Calculated properties

According to DFT-r2SCAN, HfVZn2 in P-4m2 has an enthalpy of formation of -0.2 eV per atom.

According to r2SCAN+rVV10, BiGeTe3 in P-31c has a net magnetic moment μ of 0.0 Bohr magnetons per atom.

According to r2SCAN+U, ZnB2O4 in R-3 (no spin) has a volume per atom of 8 Å³/atom.

According to DFT-r2SCAN, Ni5Zn in Pmmn has an enthalpy of formation of 0.0 eV per atom.

At the DFT-r2SCAN level, SrRuSi in P4/nmm shows a net magnetic moment μ of 0.0 Bohr magnetons per atom.

At the DFT-r2SCAN level, MgMn2AlGe2 in P4/nmm shows an enthalpy of formation of -0.2 eV per atom.

According to DFT-r2SCAN, delafossite EuCuO2 has a theoretical band gap E_g of 0.0 eV.

According to DFT-r2SCAN, YCo2 in I41/amd has a net magnetic moment μ of 0.7 Bohr magnetons per atom. Experiment gives YCo2 (amorphous) a saturation moment per atom of 1.07 μB (approximate, moment per Co atom).

According to r2SCAN+U, NaCoTaO4 in P1 has an enthalpy of formation of -2.4 eV per atom.

According to DFT-r2SCAN, ordered Sc0.25Al0.75N in Cm has a theoretical band gap E_g of 4.3 eV.

At the DFT-r2SCAN level, Y3TiPd4Sb4 in P-43m shows an enthalpy of formation of -1.0 eV per atom.

According to r2SCAN+U, LiNiO2 in C2/c has a shear modulus of 80 GPa and a Young's modulus of 201 GPa.